compound & case & method & remark & quadrupole coupling C_Q of ¹⁷O [MHz] & field-gradient asymmetry η \\
\hline
amorphous InGaZnO4 of low density (4.75 g/cm³) & O atom (neighbours In at 2.04 Å (which has 5 O), In at 2.06 Å (4 O), In at 2.14 Å (4 O); 2.99 Å from the defect) at interstitial H (charge -1; as H on metal; nearest metals In at 1.7 Å, In at 3.0 Å, Ga at 3.2 Å, In at 3.3 Å and Zn at 3.6 Å) & HSE06 on r2SCAN geometries & such values missed their lab check; a learned potential made the glass; usually not the lowest form at this charge & 5.96 & 0.24 \\